Ag₃Bi₃GeS₈ [R3̄m] by DFT-r2SCAN => stiffness matrix element C11 111 GPa, stiffness matrix element C12 45.2 GPa, stiffness matrix element C13 43.7 GPa, stiffness matrix element C33 75.8 GPa, stiffness matrix element C44 12.9 GPa, stiffness matrix element C14 -1.3 GPa
SrCaB₅O₉Cl·H₂O [P1] by DFT-r2SCAN => stiffness matrix element C24 11.0 GPa, stiffness matrix element C25 -6.9 GPa, stiffness matrix element C26 -12.9 GPa, stiffness matrix element C34 6.0 GPa, stiffness matrix element C35 -12.1 GPa, stiffness matrix element C36 1.9 GPa